Simulation summary

Calculations on a Ta dopant on a Hf site neighboring a N dopant on an O site in baddeleyite-type HfO2 (on the O site with 3 Hf neighbours at a mean 2.08 Å, net spin 0 μB at charge +2 and 1 μB at charge +1) with HSE06 hybrid DFT (remark: one charge is never the lowest (negative U); a lower electronic state was found; the carrier changes its orbital on the way; one vibration describes it poorly; such barriers missed their lab check, and real ones can be far lower) yield a Marcus barrier for electron capture in charge state +2 of 0.14 eV.